tetragonal BaCN2 by r2SCAN meta-GGA -> total magnetic moment per atom 0.00 Bohr magnetons per atom